First-principles data

Crystal & Space group & Case & Method & Remark & Result \\
\hline
GaAl$_{3}$O$_{6}$ (gallium aluminum oxide) & Cm & -0.8% [001] uniaxial strain & PW91 & - & hole effective mass m$_{h}$* harmonically averaged over directions 3.930 mₑ; energy relative to the unstrained structure 0.537 meV atom⁻¹; uniaxial tensile stress (negative in compression) -2.099 GPa \\
Al$_{3}$BIn$_{4}$N$_{8}$ & Cm & - & DFT (LDA) & - & hole effective mass m$_{h}$* harmonically averaged over directions 0.442 mₑ \\
InGaO$_{3}$ (indium gallium oxide) & C2/m & - & DFT-PBE & doubtful & hole effective mass m$_{h}$* harmonically averaged over directions 0.667 mₑ \\
K2SeBr6 & Fm-3m & +2% uniaxial strain along [111] & DFT-r2SCAN & doubtful & hole effective mass m$_{h}$* harmonically averaged over directions 1.094 mₑ \\
MgPbSSe & P$\bar{6}$m2 & lattice parameters set to PbCdSSe values & rev-vdW-DF2 & - & hole effective mass m$_{h}$* harmonically averaged over directions 0.581 mₑ \\
calcium selenogallate & I$\bar{4}$ & - & DFT-PBEsol & doubtful & hole effective mass m$_{h}$* harmonically averaged over directions 1.334 mₑ \\
GeO$_{6}$Sr$_{2}$Ti & P$\bar{3}$m1 & - & r²SCAN+rVV10 & - & hole effective mass m$_{h}$* harmonically averaged over directions 1.765 mₑ \\
Ba$_{2}$ScNbO$_{6}$ (barium scandium niobium oxide) & Pmm2 & - & DFT-PBE & - & hole effective mass m$_{h}$* harmonically averaged over directions 1.683 mₑ \\
Hf$_{3}$TiO$_{8}$ (hafnium titanium oxide) & I$\bar{4}$2m & - & DFT-r2SCAN & - & hole effective mass m$_{h}$* harmonically averaged over directions 1.631 mₑ \\
CdS$_{2}$Te$_{2}$Zn$_{3}$ & Cmm2 & +1% [001] uniaxial strain & DFT-PBE & - & hole effective mass m$_{h}$* harmonically averaged over directions 0.204 mₑ; energy relative to the unstrained structure 0.297 meV atom⁻¹; uniaxial tensile stress (negative in compression) 0.387 GPa \\
Sn3CdO4 & C2/m & - & rev-vdW-DF2 & - & hole effective mass m$_{h}$* harmonically averaged over directions 1.057 mₑ \\
Mg$_{2}$Cd$_{4}$ZnSe$_{7}$ (magnesium cadmium zinc selenide) & R3m & +3% [0001] uniaxial strain & DFT-PBEsol & - & hole effective mass m$_{h}$* harmonically averaged over directions 0.279 mₑ; energy relative to the unstrained structure 4.570 meV atom⁻¹; uniaxial tensile stress (negative in compression) 1.953 GPa \\
S$_{2}$Se$_{4}$Sn$_{3}$ & - & two-dimensional (2D) nanosheet, biaxial strain ε$_{∥}$ = +0.8% & DFT-PBEsol & - & hole effective mass m$_{h}$* harmonically averaged over directions 0.403 mₑ; energy relative to the unstrained structure 1.109 meV atom⁻¹; mean normal membrane stress (tension positive) 0.652 N/m \\
CdS$_{2}$SeZn$_{2}$ & P3m1 & -1.2% (0001) biaxial strain & PBE+D3(BJ) & - & hole effective mass m$_{h}$* harmonically averaged over directions 0.352 mₑ \\
Bi$_{5}$SbTe$_{9}$ & - & two-dimensional (2D) nanosheet, biaxial strain ε$_{∥}$ = -0.5% & PBEsol+D3(BJ) & - & hole effective mass m$_{h}$* harmonically averaged over directions 1.533 mₑ \\
Ba$_{3}$Ge$_{2}$ (barium germanide) & P4$_{3}$2$_{1}$2 & lattice parameters set to Ba$_{3}$Sn$_{2}$ values & PBE+D3(BJ) & doubtful: the gap is so narrow that the bands may be inverted & hole effective mass m$_{h}$* harmonically averaged over directions 0.748 mₑ \\
In$_{2}$GaAlS$_{5}$O & Cm & -3.6% uniaxial strain along [010] & DFT-PBEsol & doubtful & hole effective mass m$_{h}$* harmonically averaged over directions 0.593 mₑ \\
HfO$_{8}$SiSn$_{2}$ & P2 & - & r²SCAN+rVV10 & doubtful & hole effective mass m$_{h}$* harmonically averaged over directions 2.342 mₑ \\
Ge$_{2}$SSe & - & two-dimensional (2D) nanosheet & DFT-PBEsol & - & hole effective mass m$_{h}$* harmonically averaged over directions 0.325 mₑ \\
BaSrZr$_{2}$O$_{6}$ (barium strontium zirconium oxide) & P4/mmm & +1% (001) biaxial strain & DFT-r2SCAN & doubtful & hole effective mass m$_{h}$* harmonically averaged over directions 1.291 mₑ \\
HfZr2TiO8 & C222 & - & LAK & doubtful & hole effective mass m$_{h}$* harmonically averaged over directions 2.879 mₑ \\
AlGa$_{2}$N$_{3}$ (aluminum gallium nitride) & Cc & -1.5% [100] uniaxial strain & DFT-PBEsol & - & hole effective mass m$_{h}$* harmonically averaged over directions 0.509 mₑ; energy relative to the unstrained structure 2.299 meV atom⁻¹; uniaxial tensile stress (negative in compression) -4.298 GPa \\
YTaO4 & Cmmm & - & DFT (LDA) & - & hole effective mass m$_{h}$* harmonically averaged over directions 2.282 mₑ \\
AuC$_{2}$GaO$_{6}$ & R$\bar{3}$ & - & DFT-PBE & doubtful & hole effective mass m$_{h}$* harmonically averaged over directions 2.832 mₑ \\